First-principles data

According to r2SCAN meta-GGA, Pb segregated at the Σ3 (111)[1-10] symmetric tilt grain boundary in fcc Cu (solute concentration at the boundary of 1 atom/0.66 nm²) (remark: this method missed its lab check) has a segregation energy from a substitutional site in bulk Cu (negative if bound) (most stable site) of 0.03 eV.